First-principles data

When Ga3SiCN3 (No. 6) is calculated with DD-r2SCANH with spin-orbit coupling, the lowest direct band-to-band transition energy minus band gap in DD-r2SCANH is 0.00 eV.
When Ag2CuTaTe4 (P-42m) is calculated with DD-r2SCANH with spin-orbit coupling, the lowest direct band-to-band transition energy minus band gap in DD-r2SCANH is 0.51 eV.
We ran DD-r2SCANH with spin-orbit coupling on Cu2ZnIn2S5 (No. 20) and found that its lowest direct band-to-band transition energy minus band gap in DD-r2SCANH is 0.00 eV.
When ordered InAs0.25P0.75 (No. 38) is calculated with DD-r2SCANH with spin-orbit coupling, the lowest direct band-to-band transition energy minus band gap in DD-r2SCANH is 0.00 eV.
We ran DD-r2SCANH with spin-orbit coupling on Hf(CN2)2 (Pbcn) and found that its lowest direct band-to-band transition energy minus band gap in DD-r2SCANH is 0.00 eV.
We ran DD-r2SCANH with spin-orbit coupling on defect chalcopyrite ZnIn2Te4 and found that its lowest direct band-to-band transition energy minus band gap in DD-r2SCANH is 0.00 eV.
We ran DD-r2SCANH on KV3O8 (P21/m) and found that its lowest direct band-to-band transition energy minus band gap in DD-r2SCANH is 0.16 eV.
When Y2Si3O9 (No. 193) is calculated with DD-r2SCANH with spin-orbit coupling, the lowest direct band-to-band transition energy minus band gap in DD-r2SCANH is 0.19 eV.
When Na2BaSi2O6 (P21) is calculated with DD-r2SCANH with spin-orbit coupling, the lowest direct band-to-band transition energy minus band gap in DD-r2SCANH is 0.00 eV.
When NaLiSe (No. 62) is calculated with DD-r2SCANH with spin-orbit coupling, the lowest direct band-to-band transition energy minus band gap in DD-r2SCANH is 0.00 eV.
When CaAg2O4 (No. 88) is calculated with DD-r2SCANH with spin-orbit coupling, the lowest direct band-to-band transition energy minus band gap in DD-r2SCANH is 0.08 eV.
When Bi2CdS4 (R-3m) is calculated with DD-r2SCANH with spin-orbit coupling, the lowest direct band-to-band transition energy minus band gap in DD-r2SCANH is 0.00 eV.
When chalcopyrite BeSnP2 is calculated with DD-r2SCANH with spin-orbit coupling, the lowest direct band-to-band transition energy minus band gap in DD-r2SCANH is 0.16 eV.
We ran DD-r2SCANH with spin-orbit coupling on thortveitite-type Mg2As2O7 and found that its lowest direct band-to-band transition energy minus band gap in DD-r2SCANH is 0.00 eV.
When Mg2TiSn(SO4)6 (No. 146) is calculated with DD-r2SCANH with spin-orbit coupling, the lowest direct band-to-band transition energy minus band gap in DD-r2SCANH is 0.06 eV.
We ran DD-r2SCANH with spin-orbit coupling on zinc-blende ZnSe (No. 216) and found that its lowest direct band-to-band transition energy minus band gap in DD-r2SCANH is 0.00 eV.
When pyrochlore La2Hf2O7 (No. 227) is calculated with DD-r2SCANH with spin-orbit coupling, the lowest direct band-to-band transition energy minus band gap in DD-r2SCANH is 0.00 eV.
When Li2Cr2O7 (No. 15) is calculated with DD-r2SCANH, the lowest direct band-to-band transition energy minus band gap in DD-r2SCANH is 0.09 eV.
When Dy2O2(CN2) (No. 164) is calculated with DD-r2SCANH (remark: 4f levels left out), the lowest direct band-to-band transition energy minus band gap in DD-r2SCANH is 0.00 eV.
When NaAlTe2 (No. 140) is calculated with DD-r2SCANH with spin-orbit coupling, the lowest direct band-to-band transition energy minus band gap in DD-r2SCANH is 0.11 eV.
We ran DD-r2SCANH with spin-orbit coupling on Cu2ZnSiS4 (No. 7) and found that its lowest direct band-to-band transition energy minus band gap in DD-r2SCANH is 0.00 eV.
We ran DD-r2SCANH with spin-orbit coupling on AgZn3GaSe5 (No. 1) and found that its lowest direct band-to-band transition energy minus band gap in DD-r2SCANH is 0.00 eV.
We ran DD-r2SCANH with spin-orbit coupling on Ba2Ti3O8 (C2/m) and found that its lowest direct band-to-band transition energy minus band gap in DD-r2SCANH is 0.04 eV.
We ran DD-r2SCANH with spin-orbit coupling on VSbO4 (Pbcn) and found that its lowest direct band-to-band transition energy minus band gap in DD-r2SCANH is 0.01 eV.